At the r²SCAN level, Zr dissolved in ditantalum nitride (P-31m) (rich limits from the elemental reference phases or the onset of spontaneous vacancy formation, neglecting secondary compound phases) (remark: this method missed its lab check) shows a Ta-rich equilibrium activation enthalpy of diffusion via V_Ta, with its most stable site as the zero of energy of 6.17 eV and a Q (V_Ta mechanism, equilibrium, N-rich, from the most stable site) of 4.63 eV.
At the r²SCAN level, Ti migration by the vacancy mechanism in ZrSi2 (Cmcm) (on Zr's site, paired with a vacancy of Zr, axes c < a < b, rich limits set by the pure elements or spontaneous vacancies, ignoring other compounds) (remark: this method missed its lab check; diffusion in real samples may be far faster) shows an activation energy for diffusion including vacancy formation in the zirconium-rich limit of 8.00 eV and an activation energy for diffusion including vacancy formation in the silicon-rich limit of 6.42 eV.
According to HSE06-D3(BJ)//r2SCAN+rVV10, the reaction H* + H* → H2(g) (recombinative desorption) at the two atoms of the upper terrace's last dimer (Si-H and Ge-H) on H-covered Si(001)-2×1 with rebonded SB steps (4.73 nm² cell) (remark: not checked against measurements) has a reaction energy to the separated products of 1.80 eV, an energy change of reaction up to the adsorbed products of 1.72 eV and an energy cost of desorbing the gaseous product from the surface of 0.07 eV.
According to r2SCAN+rVV10//rev-vdW-DF2, the elementary step Zr(CH3)2* → Zr(CH2)(CH3)* + H* on D0₂₃-type ZrAl3(110) with Al termination (remark: the same calculation in rev-vdW-DF2 missed its lab check; the barrier may be too low, as DFT didn't follow the whole path) has a reaction barrier measured from the adsorbed reactant of 0.98 eV.
According to optB88-vdW on rev-vdW-DF2 geometries, an ordered monolayer of the thiol C12H26S (R-SH → RS* + ½ H2, R = dodecyl) on unmodified nickel (111) (surface density 5.5 molecules per nm², 2 in each cell) (remark: not checked against measurements; not fully relaxed) has an average reaction energy per adsorbate (uncoated surface and gas as reference, negative = favourable) of -3.00 eV.
According to rev-vdW-DF2, solid Cr(C6H5Cl)(CO)3 (C6H5Cl has SMILES Clc1ccccc1) (crystal type: molecular, space group: P212121, formula units per primitive cell: 4) (remark: this method missed its lab check on differences between like compounds; this functional's sublimation energies depend on the pseudopotentials) has an energy of sublimation in the static-lattice approximation of 106.4 kJ/mol, a latent heat of sublimation at 298 K of 100.4 kJ/mol, an E_coh (relative to isolated molecules at the in-crystal geometry) of 108.4 kJ/mol and a negative of the intramolecular strain energy in the crystal of -2.0 kJ/mol.
According to r2SCAN with semicore states, an In atom (bonded to 5 O at 2.07 to 2.17 Å) in amorphous oxide with a metal composition of In:Ga:Zn = 5:1:3 (pristine, quenched model 6) (remark: such values missed their lab check, which had only other elements; a learned potential made the glass) has a ¹¹⁵In NMR quadrupolar coupling parameter C_Q of -222 MHz.
According to r²SCAN, interstitial K in HfSiO4 (I41/amd) (remark: this charge state isn't settled) has a Q_Bader(K), q = -3 of 0.70 e.
According to DFT-LDA, an uncharged 180° domain wall in an NbOI2-type monolayer of NbOClBr (Cl and Br on alternate bridges, with the metals paired across Cl) (started within a pair of chains, two walls per 4 cells) (remark: not checked against measurements; the wall may be at a saddle, and functionals differ widely) has a σDW (negative if stripe domains are more stable) of 0.08 meV/Å and a max. polar off-centering between DWs divided by the monodomain value of 0.86.
According to harmonic transition-state theory on rev-vdW-DF2, the reaction Ru(CH3C(CH2)CHC(CH2)CH2)(dmpd)* → Ru(dmpd)* + CH3C(CH2)CHC(CH2)CH2* on Ru(10-15) (dmpd: 2,4-dimethylpentadienyl) (remark: this method missed its lab check on barriers; only an estimate, as no saddle converged) has a decadic logarithm of the forward rate coefficient in s⁻¹ at 200 °C of 6.1, a decadic logarithm of the forward rate coefficient in s⁻¹ at 300 °C of 7.4, a decadic logarithm of the forward rate coefficient in s⁻¹ at 400 °C of 8.3 and a log10 kb (s⁻¹ per site, unit coverages) at 300 °C of -0.5.
At the r2SCAN+rVV10 level, an MFM capacitor of P4mm-phase BaTiO3 (001) with its O-terminated RuO2(110) top and bottom electrodes shorted (11 cation planes thick, ending in TiO2, rutile RuO2 strained to fit the film, abrupt single-domain model, polarity named as it started, planes counted from the interface that the polarization points away from) (remark: not checked against measurements; the film didn't stay uniform, so its phase and any polarization are only the starting ones) shows a mean cation Bader charge q_Bader in cation plane 7 of 2.28 e, a mean cation Bader charge q_Bader in cation plane 8 of 1.56 e, a mean cation Bader charge q_Bader in cation plane 9 of 2.28 e, a mean cation Bader charge q_Bader in cation plane 10 of 1.57 e and a mean cation Bader charge q_Bader in cation plane 11 of 2.22 e.
At the r2SCAN-D4/SMD//B3LYP-D4 level, In–O bond cleavage in In(OH)2(H2O)-OIn(OH)2(H2O) (In2O3 cluster model) by acetic acid in aqueous solution (extra explicit waters: 3, etchant: 1 M, path: new group binds to the metal first) (remark: this method missed its lab check; includes the metal's uptake of water; the metal may hold too few waters; forms with a further bridge, which can be much lower, were left out) shows a relative Gibbs energy of the post-reaction complex (25 °C, separated reactants as zero) of -80.1 kJ/mol.
According to binary-encounter-Bethe (BEB) theory on G0W0 levels//ωB97X-D3(BJ), gaseous Ti(NH2)3 (name: triamidotitanium) (remark: not checked against measurements) has a maximum total ionisation cross section by electron impact of 13.3 Å² and an electron energy E_max at peak ionization cross section of 76 eV.
At the TASK on r2SCAN geometries level, Zn2SnO4 (P4122) with 6.25% Zr substitution for Zn (1.5×10²¹ cm⁻³) (charge-neutral periodic doping, site bonded to 6 oxygen atoms, cell fixed to the undoped r2SCAN lattice, dopant site symmetry 2, no spin-orbit interaction) (remark: the same calculation in HSE06 missed its lab check; another form is close in energy, and other methods may prefer it) shows a m_opt,∥c (undoped host, RBA, matched electron concentration) of 0.599 m₀ and an in-plane (⊥ c) electron optical mass for the rigid-band host at equal carrier concentration of 0.630 m₀.
According to r²SCAN, O on P's site next to a vacancy of In in zinc-blende InP (F-43m) (charge -2, C3v symmetry, local vibrational mode: the 2nd highest of 2, in a phonon gap) (remark: its lab check passed, but had no case like this; the cell may be too small) has a harmonic frequency ω of 226 cm^-1, a harmonic mode frequency ω (64-site supercell, Brillouin zone sampled at one point) of 237 cm^-1 and a harmonic vibrational frequency with ¹⁸O substituted for ¹⁶O at the defect O atom of 216 cm^-1.
According to rev-vdW-DF2 on r2SCAN+rVV10 geometries, the reaction Si-Si + H2S → Si-SH + H-Si of one molecule with one Si-Si bond in a-Si:H supercell of composition H12Si108 (hydrogen atomic fraction 10%) (single site chosen for low TS energy: bond length 2.39 Å, attacked Si bound to 4 Si, leaving Si bound to 4 Si at 94°, 120° and 124° to the reacting bond) (remark: the same calculation in r2SCAN+rVV10 missed its lab check on reaction energies; a learned potential made the glass; some cells of the glass have a lower form) has a reaction energy ΔE referenced to the isolated molecule and the bare glass, negative if favorable of -0.01 eV.
According to TASK, a Si dangling bond with three N back-bonds plus an added S atom near the interface between Si3N4 and the polar faces of GaN (1.0 Å inside the a-Si3N4 layer, measured from interface 2 with the N-face (000-1) of GaN) (remark: one site in one model; a lower structure may be missing; the passivant also bonds to other atoms; its rebonding leaves an atom further out short of a bond; involves a charge at which the stack's own anions bond to each other; the same calculation in HSE06 missed its lab check) has a Fermi level position above the GaN VBM where the stable charge state changes between +1 and -1 of 1.47 eV.
At the DD-PBE0 on HSE06 geometries level, a Ca_Ga center in monoclinic gallium oxide (charge 0, spin 1/2, on the Ga site with 6 O at a mean 2.00 Å, about C1 symmetry, nucleus: Ca with 6 O at 2.14 to 2.32 Å, part of the defect, 2.32 Å from the atom with the most spin) shows a ⁴³Ca nuclear quadrupole coupling constant of -4.00 MHz and a Voronoi spin population of the atom of -0.001 electrons.
According to LAK on r2SCAN geometries, an In atom (bonded to 4 O; to 5 O without the defect; 1.94 Å from the defect) at an O vacancy (charge +2; the missing O was bonded to 1 In and 3 Zn; nearest metals In at 1.9 Å, Zn at 2.2 Å, Zn at 2.6 Å, Zn at 3.0 Å and Zn at 3.3 Å) in In-Zn-O in the amorphous phase (In:Zn at. ratio 1:1) (remark: such values missed their lab check, which had only other elements; a learned potential made the glass; includes a lasting rearrangement of the glass) has a ¹¹⁵In NMR quadrupolar coupling parameter C_Q of 330 MHz.
At the r²SCAN level, beryllium oxide (P63mc) (hexagonal wurtzite, tensile loading parallel to [0001], cell otherwise free to deform) shows a volume strain εV in tension at ε = 11.2% of 9.2 % and a volume strain εV in tension at ε = 12.5% of 10.6 %.
According to LAK on r2SCAN geometries, an O atom (bonded to 3 Ga; 3.86 Å from the defect) at interstitial H (charge -1; as H on metal; nearest metals Zn at 1.6 Å, Ga at 1.9 Å, Ga at 2.7 Å, Zn at 2.7 Å and Zn at 3.6 Å) in amorphous oxide with a metal composition of In:Ga:Zn = 1:3:2 (remark: such values missed their lab check; a learned potential made the glass; usually not the lowest form at this charge) has a ¹⁷O QCC (C_Q) of 5.13 MHz.
At the HSE level, Ta on Ga's site in zinc-blende GaP (F-43m) (charge 0, spin 1, about Td symmetry) shows a N↑ − N↓ summed over all Ga atoms of 0.31 electrons, a N↑ − N↓ summed over all P atoms of 0.31 electrons and a N↑ − N↓ summed over all Ta atoms of 1.38 electrons.
At the PBEsol molecular dynamics level, one impact of a neutral 25 eV Ar atom on α-cristobalite SiO2(101) with 4.9 F per nm² (incident along the normal, aimed at a point 0.1 Å from the highest Si atom, on a line that passes 0.72 Å from F 1.3 Å above the top and 0.10 Å from Si 0.1 Å below the top, slab at 0 K) (remark: not checked against measurements; one trajectory, not a mean) shows a maximum depth d_max of Ar below the topmost host atom (negative above it) of -1.27 Å and a maximum kinetic energy of any recoiling slab atom of 12.33 eV.
According to r2SCAN+rVV10//rev-vdW-DF2, CH3CHOH adsorbed on (CH3)3CN-precovered Mo(110) with 2.9 (CH3)3CN per nm² (1.75 nm² of surface per periodic cell) (remark: the same calculation in rev-vdW-DF2 missed its lab check on clean surfaces; the clean surface's cell may differ in width) has an adsorption energy relative to that on the clean surface (positive = destabilized) of 0.34 eV.
According to PBE0-D3(BJ) on r2SCAN+rVV10 geometries, the reaction As-Se + HF → As-F + H-Se of one molecule with one As-Se bond in As2Se3 in non-crystalline form (one scissile bond of 2.41 Å selected for a low-lying transition state, with 3 Se around the target As and 2 As around the leaving Se, whose other bond is at 89° to it) (remark: a learned potential made the glass) has a calculated electronic gap of the cell at k = 0 before the gas molecule enters of 2.62 eV, a calculated band gap Eg of the simulation cell (Γ point, pre-reactive complex) of 2.62 eV, a calculated band gap Eg at Γ for the transition structure of 2.51 eV and a calculated supercell band gap at Γ in the product state of 2.60 eV.
At the optB88-vdW//rev-vdW-DF2 level, the decomposition of MoOCl4* to MoOCl3* + Cl* over silicon-terminated tetragonal MoSi2(112) with preadsorbed hydrogen (7.3 atoms/nm²) (1.24 nm² of surface per periodic cell) (remark: the same calculation in rev-vdW-DF2 missed its lab check on clean surfaces' barriers; the saddle has no imaginary mode on a rigid slab; the surface itself rearranges; the layer rearranges into a higher form than its reference, and a lower one may exist; any barrier to entering the layer is left out) shows an ETS − E(gas-phase reactant) of -2.05 eV.
At the DD-PBE0 on HSE06 geometries level, a Co_Sn center in rutile tin dioxide (P42/mnm) (charge 0, spin 1/2, about D2h symmetry, nucleus: Sn with 6 O at 2.06 to 2.09 Å, 3.68 Å from the atom with the most spin, mean of 4 alike) shows a Voronoi spin population of the atom of 0.001 electrons.
At the r2SCAN ΔSCF level, an O atom (neighbours Ga at 1.80 Å (which has 4 O), Ga at 1.82 Å (4 O), Zn at 1.97 Å (5 O)) in Ga-Zn-O in the amorphous phase (Ga:Zn at. ratio 5:1) (pristine, quenched model 7) (remark: not checked against measurements; a learned potential made the glass) shows an O 1s binding energy relative to the average for oxygen in the defect-free film of -0.35 eV.
At the rev-vdW-DF2//r2SCAN+rVV10 level, ZnEt2 adsorbed on 4H-SiC(000-1), with one H on each top C atom (coverage 1.02 per nm², intact) (remark: not checked against measurements) shows an adsorption energy (negative if bound) of -0.45 eV.
According to HSE, the (Mg_Hf–Mg_Hf) defect complex in o-hafnium oxide (Pca21) (charge -1, spin 1/2, about C1 symmetry, nucleus: Hf with 7 O at 2.04 to 2.30 Å, 2.3 Å from the atom with the most spin) (remark: this charge is never the stable one; the electron may be partly the host's own; the isotropic part lacks core polarization) has an isotropic component of the ¹⁷⁷Hf hyperfine tensor of -6.54 MHz and a dipolar ¹⁷⁷Hf hyperfine coupling constant T (A∥ = a_iso + 2T) of -0.44 MHz.
According to HSE06 on r2SCAN+rVV10 geometries, Y-doped polar orthorhombic Hf0.5Zr0.5O2 (Pca2₁) with Y on 12.5% of cation sites and charge-compensating vacancies on 3.12% of O sites ((111) layer, 0% biaxial strain, one quasi-random Hf14Zr14Y4O62 structure, lowest polarization-inversion path found with no constraint on the path, 32 formula units) has a calculated bandgap (at the transition state) of 5.00 eV.
According to r2SCAN+rVV10, the TaC(100)-supported Bi_3 cluster (bare support) (most stable of the structures adsorbed flat) has a minimum Bi–Bi distance within the cluster of 2.94 Å, a minimum distance to surface Ta atoms of 3.05 Å, a Σq_Bader over the cluster atoms of -0.43 e, a μ_spin(cluster), Hirshfeld of 0.0 Bohr magnetons and a cluster/support interaction energy with the isolated cluster kept at its adsorbed geometry (positive for attraction) of 3.80 eV.